Computed values

| formula | case | theory | remark | initial-state adsorption energy E_ads (negative values indicate binding) [eV] | ΔE_r from isolated reactants to desorbed products [eV] | energy of the adsorbed product state with respect to the separated reactants [eV] | desorption energy of the product molecule [eV] |
|---|---|---|---|---|---|---|---|
| F-terminated Si(111) with one F per top-layer Si atom | etch step (*Si)SiF3 + HF(g) → *SiH + SiF4(g) (HF breaking the last Si-Si back bond; once the site has reacted with 2 F2), 1.15 nm² cell | rev-vdW-DF2//r2SCAN+rVV10 | not checked against measurements; an adsorbed atom starts beneath the surface | -0.17 | -1.86 | -2.12 | 0.26 |